Computed values

Mo-doped Σ9 (114)[1-10] symmetric tilt grain boundary of fcc Ir, solute on the Ir site 0.8 Å away from the interface plane, boundary area of 1.25 nm² per solute atom by r2SCAN (remark: this method missed its lab check) → dopant or impurity segregation energy, bulk Ir substitutional site as zero (negative if trapped) -0.13 eV